{"formula": "AlGa2Zr6", "case": "film, in (10-10) orientation,, film thickness ~13 Å, plane indexed on the ordered lattice, Zn replacing the outermost Ga atoms", "xc": "LDA", "density of states N(E) averaged over approximately EF ± 0.2 eV [states/eV per atom]": 1.468}